Formula, Method, Remark, Bond dissociation energy at 0 K [eV]
the gas-phase dissociation Ru(iPrCp)2 → Ru(iPrCp) + iPrCp, PBE0-D3(BJ)//ωB97X-D3(BJ), not checked against measurements, 5.91
gas-phase dissociation GeMe3(SiH3) → GeMe3 + SiH3, CCSD(T)//ωB97X-D3(BJ), not checked against measurements, 3.18
gas-phase dissociation YCl2(NEtMe) → YCl2 + NEtMe, r²SCAN-D4//ωB97X-D3(BJ), not checked against measurements, 3.60
unimolecular gas-phase decomposition of RhF2(NH2) to RhF2 + NH2, PBE0-D3(BJ)//ωB97X-D3(BJ), not checked against measurements; a ground state's spin is unsure, 1.88